{"formula": "CdHfBr6", "sg": "R3, #146", "xc": "PBE+D3(BJ)", "bulk modulus [GPa]": 13}
{"formula": "Sc2Fe17C3", "sg": "R-3m, #166", "xc": "PET-OMat-S (machine-learned potential)", "bulk modulus [GPa]": 128}
{"formula": "TiO2", "sg": "Fd-3m, #227", "xc": "r2SCAN", "bulk modulus [GPa]": 99, "expt.": "TiO2 (rutile, P42/mnm): bulk modulus = 211 GPa"}
{"formula": "Sc10Ge3Si3", "sg": "P-62m, #189", "xc": "MACE-MPA-0 (machine-learned potential)", "bulk modulus [GPa]": 78}
{"formula": "MnFeNi6", "sg": "Pmm2, #25", "xc": "MEAM (force field)", "bulk modulus [GPa]": 178}
{"formula": "rock-salt HgTe", "sg": "Fm-3m", "xc": "PBE", "bulk modulus [GPa]": 47, "expt.": "HgTe (zincblende, F-43m): bulk modulus = 43 GPa"}
{"formula": "HfSiC2", "sg": "P6_3mc, #186", "xc": "SevenNet-0 (machine-learned potential)", "bulk modulus [GPa]": 193}
{"formula": "In2GaAs3", "sg": "P3m1, #156", "xc": "MACE-MPA-0 (machine-learned potential)", "bulk modulus [GPa]": 53}
{"formula": "NaLaAu4O8", "sg": "I-4, #82", "xc": "MACE-MPA-0+D3(BJ) (machine-learned potential)", "bulk modulus [GPa]": 82}
{"formula": "Na5AuSb2", "sg": "R-3m, #166", "xc": "MACE-MPA-0 (machine-learned potential)", "bulk modulus [GPa]": 24}
{"formula": "CoAgCu2", "sg": "P2, #3", "xc": "EAM (force field)", "bulk modulus [GPa]": 126}
{"formula": "Mg3ZnO4", "sg": "Pm-3m, #221", "xc": "PET-OMAD-S (machine-learned potential)", "bulk modulus [GPa]": 173}
{"formula": "HfZrVN3", "sg": "P3m1, #156", "xc": "PET-OMat-S (machine-learned potential)", "bulk modulus [GPa]": 233}
{"formula": "Hf3TiS8", "sg": "P2/m, #10", "xc": "PBE+D3(BJ)", "bulk modulus [GPa]": 42}
{"formula": "AuBe", "sg": "Pm-3m, #221", "xc": "PET-MAD-S 1.6 (machine-learned potential)", "bulk modulus [GPa]": 139}
{"formula": "ScAlN2", "sg": "P4/mmm, #123", "xc": "PBE", "bulk modulus [GPa]": 213}
{"formula": "half-Heusler MgCuBi", "sg": "F-43m, #216", "xc": "PBEsol+SOC", "bulk modulus [GPa]": 62}
{"formula": "HgBe2SeTe2", "sg": "I-4m2, #119", "xc": "WC", "remark": "doubtful", "bulk modulus [GPa]": 67}
{"formula": "In2SeS", "sg": "Pmn2_1, #31", "xc": "PBE", "bulk modulus [GPa]": 18}
{"formula": "InSc3N4", "sg": "Cmmm, #65", "xc": "PET-OMAD-S (machine-learned potential)", "bulk modulus [GPa]": 197}
{"formula": "CoNiIn2", "sg": "P4/mmm", "xc": "MACE-MPA-0 (machine-learned potential)", "bulk modulus [GPa]": 123}
{"formula": "Ge9Si", "sg": "R3m, #160", "xc": "SevenNet-0 (machine-learned potential)", "bulk modulus [GPa]": 49}
{"formula": "MgNiS2", "sg": "Fd-3m, #227", "xc": "PET-OMat-S (machine-learned potential)", "bulk modulus [GPa]": 81}
{"formula": "Cd3Zn3SeTe5", "sg": "Cm, #8", "xc": "Stillinger-Weber (force field)", "bulk modulus [GPa]": 54}
{"formula": "CoPdSi2", "sg": "P2_1/m, #11", "xc": "MACE-MPA-0 (machine-learned potential)", "bulk modulus [GPa]": 164}
{"formula": "cubic perovskite RbCdCl3", "xc": "PBE", "bulk modulus [GPa]": 31}
{"formula": "Hg3S2Se", "sg": "C2, #5", "xc": "PET-OMAD-S+D3(BJ) (machine-learned potential)", "bulk modulus [GPa]": 40}
{"formula": "ZrAs", "sg": "Fm-3m, #225", "xc": "PBE", "bulk modulus [GPa]": 119}
{"formula": "langasite-type Sr3Ga3Si2TaO14", "xc": "r2SCAN", "bulk modulus [GPa]": 106}
{"formula": "Ti2N2FBr", "sg": "Pmm2", "xc": "SevenNet-0+D3(BJ) (machine-learned potential)", "bulk modulus [GPa]": 56}
{"formula": "K2MgFeF6", "sg": "C2/m", "xc": "PBE", "bulk modulus [GPa]": 53}
{"formula": "Pb3Ge2Si", "sg": "P3m1, #156", "xc": "MACE-MPA-0 (machine-learned potential)", "bulk modulus [GPa]": 38}